Computed values

When Bi₄Pd₈Ag₃Y (space group I4/mmm, No. 139) is calculated with PET-MAD-S 1.6 (machine-learned potential) (remark: doubtful: it relaxed to a cell whose proportions differ from the given one's by over 8%), the vt (polycrystal) is 1.319 km/s and the Debye temperature derived from elastic moduli is 166.5 K.